Computed values

1. Mg2B [R3m, rhombohedral], (0001) slab, terminated by Mg over Mg and 2 B: r2SCAN meta-GGA WF 4.0 eV
2. Zn2SiO5 [Imm2, orthorhombic], (010) slab, terminated by 2 O over 2 Zn, from the bulk band edges: r2SCAN meta-GGA E_vac − E_CBM 4.3 eV
3. Tl4LaF7 [C2/m, monoclinic]: r²SCAN+rVV10 nearest-neighbour bond length d(La–F) 2.31 Å, nearest-neighbour bond length d(Tl–F) 2.39 Å
4. Ir3Si5 [P21/c], In on Si's site, site 4e at 0.45 0.22 0.31: HSE06 hybrid DFT charge-state transition level (0/-) referenced to the VBM 0.01 eV, charge-state transition level (0/-) under the CBM 1.49 eV
5. florenskyite (TiFeP), Ta in dilute solid solution: r2SCAN meta-GGA (remark: it replaces Ti) enthalpy of solution at saturation 0.11 eV, misfit volume ΔV 0.8 Å³ per solute atom
6. LaGaTeO6 [P-31c], (10-10) surface, ending in Ga (out of GaTe) over half a plane of O, half a plane of O, Te (out of GaTe) and La2O4: r2SCAN meta-GGA out-of-plane displacement of outer gallium atoms (positive away from the slab centre) -0.38 Å
7. Ga(NH3)F3 [Aem2, orthorhombic], (100) slab, terminated by half a plane of F over H, from the bulk band edges: r²SCAN+rVV10 E_vac − E_CBM 2.5 eV
8. hafnium oxysulfide [P2_13, cubic], oxygen vacancy: r²SCAN with HSE06 band edges (remark: further charges may be stable) full width at half maximum of the emission band at 300 K for electron capture at charge +2 0.42 eV
9. Cu2O [Pn-3m], Ag on Cu's site, in the growth that favours it most: r²SCAN with HSE06 band edges charge-state 0 formation energy (E_F at the VB maximum) 0.52 eV
10. Y4C3 [I-43d, cubic], (100) slab, terminated by half a plane of C over 2 Y, from the bulk band edges: r2SCAN meta-GGA ionization potential (IP) 3.2 eV
11. yttrium orthoaluminate [Pnma, orthorhombic], interstitial hydrogen, growth conditions most conducive to defect formation: r²SCAN with HSE06 band edges charge-state +1 formation energy (E_F at the VB maximum) -1.19 eV, charge-state 0 formation energy (E_F at the VB maximum) 4.21 eV, charge-state -1 formation energy (E_F at the VB maximum) 8.10 eV
12. β-silicon nitride, defect pair of carbon at the silicon position and aluminum at the silicon position: PBE0 charge-state transition level (0/-) referenced to the VBM 1.74 eV, charge-state transition level (-/2-) referenced to the VBM 4.99 eV, charge-state transition level (2-/3-) referenced to the VBM 5.07 eV